First-principles data

We ran r²SCAN+U on monoclinic MnCo3MgO8 [C2, No. 5] (temp. 300 K) and found that its 50% quantile of the κ_L-weighted phonon frequency distribution for a 100 nm grain size is 154 cm-1 and its 90% quantile of the κ_L-weighted phonon frequency distribution for a 100 nm grain size is 334 cm-1.
We ran r²SCAN+U on calcite-type VBO3 (temp. 300 K) and found that its 50% quantile of the κ_L-weighted phonon frequency distribution for a 100 nm grain size is 179 cm-1 and its 90% quantile of the κ_L-weighted phonon frequency distribution for a 100 nm grain size is 313 cm-1.